Calculations on trigonal ordered Hf1.5Zr0.5BiAs (space group No. 156) with PBEsol yield a formation energy of -0.73 eV per atom.
With r2SCAN, we obtain for rhombohedral CoB2PbO6 (space group No. 148) a largest spin moment on one atom of 2.719 μB.
Calculations on triclinic C28H24N2O4S4 (space group No. 2) (at a pressure of 3 GPa) with revPBE0 yield a theoretical smallest direct gap of 2.426 eV.
Calculations on orthorhombic InHg2AgSe4 (space group No. 40) with PET-MAD-S 1.6 (machine-learned potential) yield a volume of 28.8 Å³ per atom.
With SevenNet-l3i5 (machine-learned potential), we obtain for HfZrNbSb (space group I4/mmm) a shear modulus (Hill average) of 14.47 GPa, a Young's modulus (Hill average) of 41.66 GPa, an elastic constant C11 of 145.2 GPa, an elastic constant C12 of 105.8 GPa, an elastic constant C13 of 98.75 GPa and an elastic constant C33 of 134.3 GPa.
Calculations on rhombohedral MoTa7 (space group No. 166) (ε_[1-100] = +3.6%, uniaxial) with PBEsol yield a volume of 17.5 Å³ per atom.
Calculations on KNbO3 (space group Pm-3m) (at 4 GPa) with MVS (remark: doubtful) yield a hole mass (harmonic mean over directions) of 1.422 m_e.
With DSH, we obtain for rhombohedral LaFAt2 (space group No. 160) a theoretical band gap of 3.75 eV.
Calculations on Sn2InTe4 (space group P2/m) with HSE06 yield an elastic Debye temperature of 178.1 K.
With AM05, we obtain for cubic Ir3Cr (space group No. 221) (shear strain of +2.25% between the [110] and [001] directions) a density of states within about 0.2 eV of the Fermi level of 0.713 states/eV per atom, a mean Fermi velocity of 5.728 10⁵ m/s, a spin polarisation near the Fermi level of 38.63 %, a largest spin moment on one atom of 1.555 μB, an energy relative to the unstrained cell of 6.372 meV/atom and a shear stress of 6.788 GPa.
With MS1, we obtain for monoclinic ScInGe2O7 (space group No. 5) (fixed YScGe2O7 cell) a hole mass (harmonic mean over directions) of 1.460 m_e.
Calculations on tetragonal La2MnC2 (space group No. 139) with PBEsol+DMFT yield a largest lasting moment of a d shell in the paramagnet of 2.492 μB and a largest instantaneous moment of a d shell of 2.865 μB.
Calculations on ScGaB2O6 (space group R-3) with r2SCAN yield a formation energy of -2.81 eV per atom.
Calculations on monoclinic C8H8N2Se2 (space group No. 15) (at a pressure of 3 GPa) with TASK yield an electron effective mass of 1.02 electron masses.
Calculations on monoclinic In4SiO8 (space group No. 12) (at a pressure of 16 GPa) with r2SCAN yield a volume of 11.3 Å³ per atom.
Calculations on PdTeO3 (space group P21/m) with rev-vdW-DF2 yield a bulk modulus of 44 GPa.